Computed values

## Ni(111) with adsorbed N2O
optB88-vdW//rev-vdW-DF2 results
remark: the same calculation in rev-vdW-DF2 missed its lab check
E_ad (negative = bound): -0.61 eV
formation energy relative to NH3(g), H2O(g) and H2(g): 3.68 eV

## HCOOH adsorbate on the clean (110) surface of molybdenum, adsorbed without dissociation, 0.89/nm²
rev-vdW-DF2 results
remark: the same calculation in r2SCAN+rVV10 missed its lab check
energy of adsorption, negative when adsorption is favorable: -1.69 eV